Calculated properties

## ZrNbSe₄, Bi at the Zr position (Bi_Zr) in a sheet, 1 in 6
r²SCAN results
lattice parameter a: 3.678 Å
lattice parameter b: 6.491 Å
thickness d from the bottommost to the topmost atom: 3.287 Å
doped-site bond distance d_avg, averaged over the 6 nearest neighbours: 2.848 Å
per-atom area change ΔA/A_0: 3.237 %

## Ta₃Ru [Fm3̄m], Fe at the Ru position (Fe_Ru), 1 in 8
r²SCAN results
lattice parameter a: 6.417 Å
doped-site bond distance d_avg, averaged over the 8 nearest neighbours: 2.759 Å
relative change in volume per atom: -0.526 %

## CaMg₆Y₂ [P6/mmm]
r²SCAN results
lattice parameter a: 9.043 Å
cell parameter along the c axis: 3.465 Å
ρ_calc: 2.461 g/cc
mean distance to the closest neighbouring atom: 3.119 Å
shortest interatomic distance d_min: 2.947 Å

## MgRh₄In₃ [I4/mmm]
r²SCAN results
lattice parameter a: 4.491 Å
cell parameter along the c axis: 12.70 Å

## orthorhombic YVO₃, Br at the O position (Br_O) (4-fold site), 1 in 24
r²SCAN results
lattice parameter a: 5.593 Å
lattice parameter b: 7.866 Å
cell parameter along the c axis: 5.329 Å
doped-site bond distance d_avg, averaged over the 4 nearest neighbours: 2.519 Å
relative change in volume per atom: 4.443 %

## Ba₂LaRuO₆ [P1̄], Se at the O position (Se_O) (site 3 of 3), 1 in 24
r²SCAN results
remark: not the ground state
lattice parameter a: 6.085 Å
lattice parameter b: 6.022 Å
cell parameter along the c axis: 6.237 Å
⟨d_NN⟩ at the dopant site: 2.399 Å
relative change in volume per atom: 3.649 %

## MgSc2MoO6 [R3]
r²SCAN results
lattice parameter a: 5.248 Å
cell parameter along the c axis: 14.19 Å

## BaGe₃Se₄ [Pm]
HSE06 results
lattice parameter a: 4.565 Å
lattice parameter b: 4.020 Å
cell parameter along the c axis: 11.61 Å

## ordered In₁.₅Al₀.₅NAs [Cm]
r²SCAN results
lattice parameter a: 14.33 Å
lattice parameter b: 3.679 Å
cell parameter along the c axis: 6.709 Å

## CsBr₂ [I4/mmm]
HSE06 results
lattice parameter a: 5.059 Å
cell parameter along the c axis: 22.75 Å
ρ_calc: 3.340 g/cc
mean distance to the closest neighbouring atom: 3.009 Å
shortest interatomic distance d_min: 2.406 Å

## Ag₂Te₂S [P1̄], Se at the Te position (Se_Te) (next to 3 Ag and 1 Te), 1 in 12
r²SCAN results
lattice parameter a: 4.316 Å
lattice parameter b: 7.246 Å
cell parameter along the c axis: 8.895 Å
doped-site bond distance d_avg, averaged over the 4 nearest neighbours: 2.709 Å
relative change in volume per atom: -1.279 %

## Sr₅AgZn₄ [P4/mmm]
GGA-PBEsol results
lattice parameter a: 3.798 Å
cell parameter along the c axis: 19.44 Å
ρ_calc: 4.781 g/cc
mean distance to the closest neighbouring atom: 3.313 Å
shortest interatomic distance d_min: 3.312 Å

## K₃YCl₆ [R3̄], O at the Cl position (O_Cl), 1 in 24
HSE06 results
lattice parameter a: 7.798 Å
cell parameter along the c axis: 18.79 Å
⟨d_NN⟩ at the dopant site: 2.200 Å
relative change in volume per atom: -1.190 %

## HgInPSe [R3m]
HSE06 results
lattice parameter a: 4.238 Å
cell parameter along the c axis: 21.09 Å

## In₆Ga₁₂As₃BiSb₁₄ [P31m]
r²SCAN results
lattice parameter a: 7.571 Å
cell parameter along the c axis: 21.77 Å

## ordered Cs₀.₅Rb₁.₅CuP [Pm], K at the Cs position (K_Cs), 1 in 4
r²SCAN results
lattice parameter a: 6.325 Å
lattice parameter b: 6.039 Å
cell parameter along the c axis: 6.597 Å
doped-site bond distance d_avg, averaged over the 16 nearest neighbours: 3.765 Å
relative change in volume per atom: -1.471 %